Computed values

Formula & Symmetry & System & Method & Remark & Result \\
\hline
bixbyite In$_{2}$O$_{3}$ & - & In-site Si paired with In-site Si, q = +2, 6-fold coordinated In site, host In–O bond lengths 2.13–2.23 Å & r2SCAN meta-GGA & - & Bader charge of In (one atom 5.2 Å from the defect's centre) 1.95 e \\
an extra In atom in amorphous Al2O3 & - & charge +1, mean over cells & r2SCAN meta-GGA & a learned potential made the glass & Bader charge of In (at the start of migration) 0.81 e; net spin moment (at the start of migration) 0 μB; distance from In to its nearest atom (at the start of migration) 2.31 Å; strain energy of the glass (at the start of migration) 0.87 eV \\
excess In atom in non-crystalline Ta$_{2}$N & - & seeded in the largest open-volume sites and relaxed, site-averaged & r2SCAN meta-GGA & a learned potential made the glass & Bader charge of In (at rest) -0.42 e; Bader volume of In (at rest) 19.8 Å³; magnetic moment of In (at rest) 0.0 μB; distance from In to its nearest atom (at rest) 2.64 Å \\
InP & - & phosphorus–indium divacancy, charge 0, atom: In with 3 P at 2.49 to 2.52 Å, 3.1 Å from the defect & r2SCAN meta-GGA & - & Bader charge of In (ground state) 0.77 e; change in the Bader charge of In (from the perfect crystal) -0.05 e \\
extra In atom in fluorosilicate glass (SiOF) with 7% F & - & in the +3 charge state, mean over the most stable site of each cell & r2SCAN meta-GGA & the glass is a bond-switching model & Bader charge of In 2.10 e; net spin moment 0 μB \\
Pt & Fm$\bar{3}$m, No. 225 & In substituting for Pt at an intrinsic stacking fault (ISF) on (111) & r2SCAN meta-GGA & - & Bader charge of In (on the site nearest the fault plane) 1.15 e; distance from In to its nearest atom (on the site nearest the fault plane) 2.802 Å; Bader charge of In (far from the fault) 1.17 e; distance from In to its nearest atom (far from the fault) 2.795 Å; relaxation volume (far from the fault) 3.4 Å³ \\
rutile SnO2 & P42/mnm & In on Sn's site next to interstitial H, charge 0, atom: In with 6 O at 2.09 to 2.29 Å, part of the defect & r2SCAN meta-GGA & - & Bader charge of In (ground state) 2.00 e \\
ZnO & - & Zn-site Sn paired with Zn-site In, charge +1, atom: In with 4 O at 2.07 to 2.12 Å, part of the defect & r2SCAN meta-GGA & - & Bader charge of In (ground state) 1.69 e \\
H/Si(100)-(2×1) (1 ML, one H per dimer atom) & - & In atom (in Cl3In; bonded to 3 Cl, and to Si of the surface) of reacted InCl3 (inserted into a surface Si-Si bond), adsorbed at an areal density of 0.85/nm² & r2SCAN on r2SCAN+rVV10 geometries & other products may be lower & Bader charge of In (ground state) 1.17 e; Bader charge of In (with the core hole, counting its charge) 1.36 e; adsorbate's gain of Bader electrons with the core hole (which overstates the charge transfer) 0.52 \\
W & Im$\bar{3}$m, No. 229 & In substituting for W at the unstable stacking fault for 1/2[11$\bar{1}$] slip on (112) & r2SCAN meta-GGA & - & Bader charge of In (on the site nearest the fault plane) 0.01 e; distance from In to its nearest atom (on the site nearest the fault plane) 2.75 Å; Bader charge of In (far from the fault) 0.09 e; distance from In to its nearest atom (far from the fault) 2.809 Å; relaxation volume (far from the fault) 3.4 Å³ \\
Al$_{2}$O$_{3}$ (amorphous, 7.2 surface F per nm²) & - & In atom (bonded to 3 C, and to F of the surface) of intact adsorbed InMe3, adsorbed at an areal density of 0.90/nm² & r2SCAN on r2SCAN+rVV10 geometries & one small patch, and a learned potential made the glass; the surface is metastable, as it has a lower form; at best metastable, as a reacted form is lower; a bond of the surface opens & Bader charge of In (ground state) 1.34 e; Bader charge of In (with the core hole, counting its charge) 1.73 e; adsorbate's gain of Bader electrons with the core hole (which overstates the charge transfer) 0.10 \\
excess In atom in non-crystalline Ta$_{4}$N$_{5}$ & - & seeded in the largest open-volume sites and relaxed, site-averaged & r2SCAN meta-GGA & a learned potential made the glass & Bader charge of In (at rest) 0.43 e; Bader volume of In (at rest) 17.9 Å³; magnetic moment of In (at rest) 0.0 μB; distance from In to its nearest atom (at rest) 2.35 Å \\
single In atom on unsupported 1H-phase MoSe$_{2}$ monolayer with a pore left by removing one Mo and its full shell of six Se & - & at its final position after adsorption & r2SCAN+rVV10 & - & Bader charge of In 0.04 e; Hirshfeld moment of In 0.04 μB; net spin moment 1 μB; shortest In-Mo distance 3.06 Å \\
ZnTe & F-43m & In on Zn's site at the coherent twin boundary on (111), a rotation twin, charge +1 & r2SCAN meta-GGA & - & Bader charge of In (on the site nearest the fault plane) 0.84 e; distance from In to its nearest atom (on the site nearest the fault plane) 2.8 Å; Bader charge of In (far from the fault) 0.84 e; distance from In to its nearest atom (far from the fault) 2.797 Å \\
hydroxylated m-HfO$_{2}$($\bar{1}$11) with terminal and bridging OH coverages of 2.3 and 2.3 nm⁻² & - & In atom (bonded to 3 C, and to O of the surface) of intact adsorbed InMe3, adsorbed at an areal density of 0.76/nm² & r2SCAN on r2SCAN+rVV10 geometries & - & Bader charge of In (ground state) 1.44 e; Bader charge of In (with the core hole, counting its charge) 1.79 e; adsorbate's gain of Bader electrons with the core hole (which overstates the charge transfer) 0.23 \\
InGaZnO$_{4}$ & P2/m, No. 10 & O-site Se, Ga and Zn ordered in rows, charge 0, on the O site with 1 Ga at 1.94 Å and 3 In at 2.21 to 2.23 Å, atom: In with 5 O at 2.11 to 2.29 Å and 1 Se at 2.52 Å, 2.5 Å from the defect & r2SCAN meta-GGA & - & Bader charge of In (ground state) 1.83 e; change in the Bader charge of In (from the perfect crystal) -0.11 e \\